First-principles data

Calculations on BiBaBS₄ in C2/m with r2SCAN+SOC yield a spin splitting ΔEVB of 0.00 meV, a spin-splitting parameter α of the valence band of 0.00 eV Å, a conduction band spin-splitting energy of 0.00 meV and a coefficient α of the linear-in-k spin splitting in the conduction band of 0.00 eV Å. Calculations on ScAgCaSe₃ in Cmcm with r2SCAN+SOC yield a spin splitting ΔEVB of 0.00 meV, a spin-splitting parameter α of the valence band of 0.00 eV Å, a conduction band spin-splitting energy of 0.00 meV and a coefficient α of the linear-in-k spin splitting in the conduction band of 0.00 eV Å.